First-principles data

Formula & Space group & System & Method & Remark & Result \\
\hline
ferroelectric orthorhombic HfO$_{2}$ & - & defect pair of a Si atom occupying a Hf lattice site and a Si atom occupying a Hf lattice site, charge -1, spin 1/2, about C1 symmetry, nucleus: Si with 6 O at 1.79 to 1.87 Å, part of the defect, 3.12 Å from the atom with the most spin & PBEsol on HSE06 geometries & this charge is never the stable one; the electron may be partly the host's own & atomic spin population (Voronoi partitioning) 0.012 electrons \\
zinc-blende SiGe & - & defect pair of the F interstitial and the O interstitial, an ordered alloy, charge 0, spin 1/2, about Cs symmetry, nucleus: Si with 4 Ge at 2.38 to 2.40 Å, 2.38 Å from the atom with the most spin & PBEsol on HSE06 geometries & this charge is never the stable one; sensitive to the k-mesh & atomic spin population (Voronoi partitioning) 0.037 electrons \\
argutite (GeO$_{2}$) & - & Hg atom occupying a Ge lattice site, charge -1, spin 1/2, about D2h symmetry, nucleus: Hg with 6 O at 2.09 to 2.15 Å, part of the defect and with the most spin & HSE06 & - & atomic spin population (Voronoi partitioning) 0.312 electrons; atomic s spin population ρ$_{s}$ (PAW sphere) -0.022 electrons; integrated p spin density inside the atomic PAW sphere -0.020 electrons; integrated d spin density inside the atomic PAW sphere 0.333 electrons \\
Si & - & Te-vacancy complex, charge 0, spin 1, about C3v symmetry, nucleus: Si with 3 Si at 2.35 to 2.37 Å, with the most spin, mean of 3 alike & PBEsol on HSE06 geometries & the ground state is unsure & atomic spin population (Voronoi partitioning) 0.299 electrons \\
zircon-type HfSiO$_{4}$ & - & Ni atom occupying a Hf lattice site, charge -1, spin 3/2, about Cs symmetry, nucleus: Si with 4 O at 1.62 Å, 2.82 Å from the atom with the most spin & PBEsol on HSE06 geometries & - & atomic spin population (Voronoi partitioning) 0.002 electrons \\
4H-SiC & - & defect pair of a vanadium atom occupying a Si lattice site and interstitial C, 4H polytype, charge +1, spin 1, on the quasi-cubic site of Si, about C3v symmetry, nucleus: Si with 4 C at 1.86 to 1.92 Å, 3.93 Å from the atom with the most spin, mean of 3 alike & PBEsol on HSE06 geometries & the ground state is unsure & atomic spin population (Voronoi partitioning) 0.025 electrons \\
rutile SnO2 & P42/mnm & Y on Sn's site, charge +1, spin 1, about C2v symmetry, nucleus: Sn with 6 O at 1.99 to 2.16 Å, 2.16 Å from the atom with the most spin, mean of 2 alike & PBEsol on HSE06 geometries & not a gapped ground state in this method & atomic spin population (Voronoi partitioning) -0.007 electrons \\
AlN & - & defect pair of a Hf atom occupying an Al lattice site and the H interstitial, charge -1, spin 1/2, about C1 symmetry, nucleus: Al with 4 N at 1.88 to 1.90 Å, 3.2 Å from the atom with the most spin & r²SCAN on HSE06 geometries & - & atomic spin population (Voronoi partitioning) 0.007 electrons \\